Computed values

1. the reaction WOCl4* → WOCl3* + Cl* on Si-terminated tetragonal WSi2(112) precovered with 4.8 CH3 per nm², 1.24 nm² cell: harmonic transition-state theory on RPBE//rev-vdW-DF2 (remark: includes a transfer of charge that depends on the cell, and is probably overstated; the surface itself rearranges; the layer rearranges into a higher form than its reference, and a lower one may exist; DFT didn't follow the whole path; may be too fast, as any rise to the separated fragments isn't counted) log10 k_fwd (s⁻¹) at 200 °C -18.3, log10 k_fwd (s⁻¹) at 300 °C -13.1, log10 k_fwd (s⁻¹) at 400 °C -9.4
2. reaction RuF₅* → RuF₄* + F* on Ru/Si-terminated CsCl-type RuSi(110) with 16.5 Ru per nm² preadsorbed, supercell area of 0.97 nm²: harmonic transition-state theory on optB88-vdW//rev-vdW-DF2 (remark: the same calculation in rev-vdW-DF2 missed its lab check on clean surfaces' barriers; may be too fast, as any rise to the separated fragments isn't counted) log10 of the reaction probability per gas-surface collision at 300 °C 0.0
3. h-BN (P63/mmc), N on B's site, net spin 1 μB at charge +1 and 0 μB at charge 0: r²SCAN (remark: such barriers missed their lab check, and real ones can be far lower) Marcus barrier for hole capture in charge state 0 0.07 eV
4. c-In₂O₃, Sn substitutional on In paired with a Zn substitutional on In, charge +1, spin 1/2, on the In site with 6 O at a mean 2.19 Å and the In site with 6 O at a mean 2.19 Å, about C1 symmetry, nucleus: In with 6 O at 2.15 to 2.19 Å, 2.17 Å from the atom with the most spin: PBEsol on HSE06 geometries (remark: a lower, rearranged state exists) NQCC of ¹¹⁵In -95.5 MHz, local spin population from Voronoi analysis -0.007 electrons
5. Ga₂O₃ in the amorphous phase, O atom (bonded to 3 Ga; 2.76 Å from the defect) at interstitial H (charge -1; as H on metal; nearest metals Ga at 1.6 Å, Ga at 1.9 Å, Ga at 2.9 Å, Ga at 3.0 Å and Ga at 3.4 Å): r²SCAN (remark: not checked against measurements; a learned potential made the glass; usually not the lowest form at this charge; includes a lasting rearrangement of the glass; without the cell's charged background, about 0.2 eV higher per unit of positive charge; with the core hole its sign may differ) initial-state oxygen 1s core-electron binding energy minus its mean value in the film without defects -0.16 eV, initial-state O 1s core-level shift (CLS) from the same atom's binding energy in the pristine structure -0.15 eV
6. aqueous conversion of [Ni(C3H4N2)2(OH)(H2O)3]⁺ (octahedral, triplet, ligand bound by 2 ring N, protonated at ring N ×2) to [Ni(C3H4N2)2(OH)(H2O)]⁺ (square planar, singlet, ligand bound by 2 ring N, protonated at ring N ×2), balanced by liquid water; ligand, in any protonation state: imidazole: ωB97M-V/SMD//B3LYP-D4 with no outer waters (remark: not checked against measurements) standard Gibbs free energy change at 25 °C 49.3 kJ mol⁻¹
7. gas-phase ligand-exchange reaction ScCl₃ + SiF₄ → ScCl₂F + SiClF₃: ωB97M-V//ωB97X-D3(BJ) ratio of the Eckart tunneling-corrected to the uncorrected rate constant for the highest TS at 100 °C 1, ratio of the Eckart tunneling-corrected to the uncorrected rate constant for the highest TS at 200 °C 1, ratio of the Eckart tunneling-corrected to the uncorrected rate constant for the highest TS at 300 °C 1, ratio of the Eckart tunneling-corrected to the uncorrected rate constant for the highest TS at 400 °C 1
8. third transition state in the aqueous cleavage of the Sn-O bond of SnF3-OSi(OH)3 (a cluster model of a silicate of Sn) by HCl, 3 further explicit waters, etchant at 1 mol/L, its parts already together, a path on which the metal first binds the new group; at this point: Sn-O breaks: B3LYP-D4/C-PCM Sn–O distance to the leaving group 2.693 Å, magnitude of the imaginary frequency ν‡ 38 cm^-1
9. amorphous In-Ga-Zn oxide (In:Ga:Zn = 3:2:1), O atom (bonded to 1 In, 1 Ga and 1 Zn; 1.77 Å from the defect) at interstitial H (charge +1; as a hydroxyl; nearest metals Ga at 2.5 Å, In at 2.7 Å, Zn at 2.8 Å, Ga at 3.1 Å and In at 3.1 Å): LAK on r2SCAN geometries (remark: such values missed their lab check; a learned potential made the glass; includes a lasting rearrangement of the glass) ¹⁷O quadrupolar coupling constant C_Q 3.60 MHz
10. V_Ga near the Si₃N₄/Al₀.₂₅Ga₀.₇₅N interface on the polar faces of Al₀.₂₅Ga₀.₇₅N, Al₀.₂₅Ga₀.₇₅N side of interface 1 (metal face (0001), against Si₃N₄), 5.8 Å deep, coordinated by 4 N: HISS (remark: one site in one model; a metastable level in HSE06; the defect moves or rebonds away from this site; the same calculation in HSE06 missed its lab check) Fermi level position above the Al₀.₂₅Ga₀.₇₅N VBM where the stable charge state changes between +3 and +2 1.45 eV, Fermi level position above the Al₀.₂₅Ga₀.₇₅N VBM where the stable charge state changes between +2 and +1 1.59 eV, Fermi level position above the Al₀.₂₅Ga₀.₇₅N VBM where the stable charge state changes between +1 and 0 0.74 eV
11. RC for the gas-phase protolysis Sn(N(CH₃)₂)4 + CH₃OH → Sn(N(CH₃)₂)3(CH₃O) + HN(CH₃)₂, 2S+1 = 1: PBE0-D3(BJ)//ωB97X-D3(BJ) (remark: not checked against measurements) H(298 K) − ΣH(free reactants, 298 K) -33.0 kJ mol⁻¹
12. anatase (TiO₂), Al substitutional on Ti paired with an Y substitutional on Ti, charge 0, atom: Al with 6 O at 1.80 to 2.02 Å, part of the defect: PBEsol ΔSCF on r2SCAN geometries (remark: such values missed their lab check, which had only other elements) Al 2p core-level shift with respect to Al_Ti in the -1 charge state 0.35 eV
13. diffusion of Si along a Σ9 (114)[11̄0] symmetrical tilt grain boundary in body-centred cubic W: PBEsol (remark: the same calculation in r2SCAN missed its lab check) E_segr vs the solute in its ground-state site in bulk W (<0 = bound) -1.56 eV
14. unmodified rhodium (111), ordered monolayer of the alcohol C10H5F17O (R-OH → RO* + ½ H2, R = 1H,1H,2H,2H-perfluorodecyl), surface density 2.68 molecules per nm², 1 in each cell: rev-vdW-DF2 (remark: not checked against measurements) energy of reaction per attached molecule starting from the unfunctionalised substrate and the gas (negative if downhill) -0.96 eV, reaction energy per unit area relative to the uncoated surface and gas-phase molecules (negative = favorable) -2.6 eV/nm², work function of the surface without the monolayer 5.45 eV
15. MoH2Cp2 adsorbed on Si-terminated tetragonal MoSi2(112) precovered with 4.8 CH3 per nm², supercell area of 1.65 nm²: optB88-vdW//rev-vdW-DF2 (remark: the same calculation in rev-vdW-DF2 missed its lab check on clean surfaces; an adsorbed state may be short-lived; it binds differently on the clean surface) shift in adsorption energy vs. the clean surface (positive if weaker) 0.79 eV
16. wurtzite AlN (P63mc), K on Al's site, charge +1, spin 3/2, about C3v symmetry, nucleus: Al with 4 N at 1.86 to 1.91 Å, 1.91 Å from the atom with the most spin, mean of 3 alike: PBEsol on HSE06 geometries (remark: a state with opposed spins is lower; the ground state is unsure; the isotropic part lacks core polarization) a_iso(²⁷Al) -5.55 MHz, b(²⁷Al) = (A∥ − A_iso)/2 0.20 MHz
17. amorphous InZnO_x (In/Zn = 2/1), O atom (neighbours Zn at 2.04 Å (which has 5 O), In at 2.08 Å (5 O), In at 2.14 Å (6 O), Zn at 2.22 Å (5 O)), pristine, quenched model 1, 1 eV broadening, energies calibrated against the measured ZnO peak: LAK with a full core hole on r2SCAN geometries (remark: not checked against measurements; a learned potential made the glass) O K-edge absorption intensity at the top of peak 1 of 5 (as a cross section) 0.67 Mb, O K-edge absorption cross section at the 2nd of 5 peaks 0.85 Mb, O K-edge XANES intensity at the top of peak 3 of 5 (as a cross section) 0.64 Mb, photoabsorption cross-section σ at O K-edge peak 4 of 5 0.57 Mb, photoabsorption cross-section σ at O K-edge peak 5 of 5 0.41 Mb
18. amorphous GaZnO_x (Ga/Zn = 1/5), O atom (neighbours Ga at 1.86 Å (which has 4 O), Zn at 2.00 Å (4 O), Zn at 2.01 Å (2 O), Zn at 2.31 Å (4 O); 2.87 Å from the defect) at an O vacancy with one H 2.3 Å away (charge -1; as H on metal; the missing O was bonded to 1 Ga and 3 Zn; the metals nearest to the vacant site are Zn at 1.3 Å, Ga at 1.5 Å, Zn at 2.0 Å, Zn at 2.4 Å and Zn at 3.5 Å): HSE06 ΔSCF on r2SCAN geometries (remark: not checked against measurements; a learned potential made the glass; metals trap two of the electrons, and in HSE06 such forms are almost never as stable as charge +1; without the cell's charged background, about 0.2 eV higher per unit of positive charge) O 1s core-level binding energy shift relative to the O average in the defect-free film 0.25 eV
19. bare TiN(100) surface, ordered monolayer of the thiol C11H25NS (R-SH → RS* + ½ H2, R = 11-aminoundecyl), surface density 4.48 molecules per nm², 2 in each cell: r2SCAN+rVV10 on rev-vdW-DF2 geometries (remark: not checked against measurements) energy of reaction per attached molecule starting from the unfunctionalised substrate and the gas (negative if downhill) -2.29 eV, work function of the surface without the monolayer 2.78 eV
20. amorphous In-Ga-Zn-O (In:Ga:Zn = 1:2:1), Zn atom (with a share of the trapped electrons; neighbours O at 2.06 and 2.06 Å; nearest metal Ga at 2.95 Å; 4.62 Å from the defect) at an O vacancy holding one H (charge -1; as H on metal; the missing O was bonded to 2 In, 1 Ga and 1 Zn; nearest metals Zn at 1.9 Å, In at 2.3 Å, In at 2.3 Å, Ga at 2.5 Å and In at 3.4 Å): r2SCAN ΔSCF (remark: not checked against measurements; a learned potential made the glass; it may ionize in a larger cell; metals trap two of the electrons, and in HSE06 such forms are almost never as stable as charge +1; without the cell's charged background, about 0.2 eV higher per unit of positive charge) Zn 2p core-level binding energy shift relative to the Zn average in the defect-free film -0.17 eV
21. dimerized Si(100) (2×1) with a monolayer of F, one on each dimer atom, N atom (in C2H6N; bonded to 2 C, and to Si of the surface) of reacted HfCp(NMe2)3 (split into C9H17FHfN2 (with F from the slab, with no bond to the surface) and C2H6N (on Si)), adsorbed at a surface density of 0.85 × 10¹⁴ per cm²: r2SCAN+rVV10 (remark: other products may be lower) min. N-C bond distance 1.45 Å, longest N–C bond length 1.46 Å, r(N_ads–Si_surf) 1.71 Å, vertical distance above the highest heavy atom of the adsorbate-free surface 0.2 Å
22. ordered In₀.₂₅Al₀.₇₅As (P4̄3m), F substitutional on As, chemically ordered alloy: r2SCAN with HSE06 band edges zero-phonon line for electron capture in charge state +2 1.36 eV, relaxation energy E_rel (electron capture, initial charge +2) 0.52 eV, mean phonon energy Eph for capture of an electron by the +2 charge state 16 meV, lower bound on the HR factor for electron capture at charge +2 33.1, configuration-coordinate crossing-point barrier for electron capture by the +2 charge state 0.35 eV, emission FWHM at 300 K for electron capture in charge state +2 0.39 eV
23. amorphous InGaO_x (In/Ga = 1/2), O atom (bonded to 3 In and 1 Ga at 1.98 to 2.24 Å), defect-free, melt-quenched sample 6: r2SCAN with semicore states (remark: such values missed their lab check; a learned potential made the glass) ¹⁷O quadrupolar coupling constant C_Q 3.51 MHz
24. gas-phase ligand-exchange reaction WF₆ + GeH₄ → WHF₅ + GeH₃F: CCSD(T)//ωB97X-D3(BJ) (remark: not checked against measurements; its basis overbinds saddles with such heavy atoms, so the barrier is probably too low) ΔH‡(298 K) relative to separated reactants on the singlet surface 137.5 kJ mol⁻¹
25. the aqueous cleavage of the Si-O bond of Si(OSiH3)(OH)2-OSiH3 (a cluster model of SiO2) by acid hydrolysis with H3O⁺, no further explicit waters, etchant at 1 mol/L, associative path: ωB97M-V/SMD//B3LYP-D4 (remark: this method missed its lab check; with so few waters the separated reactants lie too high, so the etchant seems too reactive) Gibbs free energy of the reactant complex relative to the separated reactants at 25 °C 0.5 kJ mol⁻¹, ΔG_TS1 relative to the sum of the isolated reactants (Si–O bond making, T = 25 °C) 74.5 kJ mol⁻¹, free energy of the adduct intermediate relative to the isolated reactants at 25 °C 52.1 kJ mol⁻¹, Gibbs free energy change ΔG on going from the separated reactants to the second TS (Si–O scission) at 25 °C 64.4 kJ mol⁻¹, Gibbs free energy change from the separated reactants to the product complex at 25 °C 39.0 kJ mol⁻¹
26. perovskite BaTiO3 with 4 Na for Ba and 4 Nb for Ti in 8 formula units, one quasi-random cell, stress-free, space group Cc, pseudocubic axes a ≤ b ≤ c: r2SCAN+rVV10 (remark: this method missed its lab check; the cell is polar, so this may be a frozen ferroelectric's response; its force constants are noisier than usual) polar soft-mode frequency ωSM along a 38 cm^-1, b-axis soft-mode frequency 96 cm^-1, polar soft-mode frequency ωSM along c 96 cm^-1, soft-mode share of the a-axis lattice permittivity 0.42, ratio of the soft-mode dielectric strength to the ionic permittivity along b 0.16, soft-mode share of the c-axis lattice permittivity 0.16
27. SiC (F-43m), B on Si's site at the Si core of the 90° Shockley partial, Burgers vector 1/6⟨112⟩, line along ⟨110⟩, glide plane (111), core structure: glide set, with the double-period reconstruction, one defect per 12.3 Å of line: HSE06 on r2SCAN geometries (remark: not checked against measurements) lowest-formation-energy charge state in the dislocation core, EF at midgap 1 e, lowest-formation-energy charge state in the bulk crystal, EF at midgap -1 e, ε(+1/-1) − E_VBM,bulk at the core 1.80 eV, (0/-1) transition level above the bulk valence band maximum for the defect in bulk material 0.39 eV
28. reaction Ir(CH2CHCHCH2)(Cp)* + O* → Ir(cyclo[CCHCHCHCH])(CH2CHCHCH2)* + OH* on Ir(100): RPBE//rev-vdW-DF2 (remark: this method puts whole depositions too far uphill; an adsorbate's ring lies on the surface, and has nearly left its metal) ΔE of reaction with adsorbates at infinite separation -3.40 eV
29. gaseous CH3CHFCH3, name: 2-fluoropropane: G0W0@ωB97X-D3(BJ)//ωB97X-D3(BJ) binding energy of the occupied level numbered 7 from the HOMO, degenerate sets counted once 16.2 eV, binding energy of the occupied level numbered 8 from the HOMO, degenerate sets counted once 16.4 eV, binding energy of the occupied level numbered 9 from the HOMO, degenerate sets counted once 17.5 eV
30. beta-Si₃N₄ (P6₃/m), Hf substitutional on Si paired with a Si-on-N antisite defect, most stable geometry for each charge state: HSE06 (remark: the pair may not be bound; not checked against measurements) formation energy change ΔE_form at the VBM for defect charge -1 and a -1.5% hydrostatic change in cell volume 338 meV, formation energy change ΔE_form at the VBM for defect charge -1 and a +1.5% hydrostatic change in cell volume -342 meV, formation energy at -2% (001) biaxial strain relative to the unstrained crystal, charge state -1, Fermi level at the valence band maximum 669 meV, formation energy at +2% (001) biaxial strain relative to the unstrained crystal, charge state -1, Fermi level at the valence band maximum -729 meV, ΔE_form (-1% strain, uniaxial stress ∥ [100], q = -1, EF at VBM, most stable orientation) -32 meV, ΔE_form (+1% strain, uniaxial stress ∥ [100], q = -1, EF at VBM, most stable orientation) -186 meV
31. F on O's site in amorphous Ga-Zn oxide (Ga:Zn = 1:1), at an O site originally bonded to Ga at 1.79 Å, Zn at 1.90 Å, Zn at 1.95 Å: HSE06 (remark: a learned potential made the glass; not checked against measurements; one site in one model) Fermi level, counted upwards from the conduction band minimum, at which the ion takes two electrons and parts into a neutral O vacancy and a distant ion (charge +1) -0.16 eV
32. F adatom on Cu(111), weakest-bound of 3 F_ads per cell (5.9 nm⁻²), lowest-energy site, the rest coadsorbed: rev-vdW-DF2 h_F above the clean-surface top atomic plane 1.44 Å, minimum F–Cu interatomic distance 2.08 Å, minimum separation between this F and the remaining F adatoms 4.41 Å, F Bader charge -0.67 e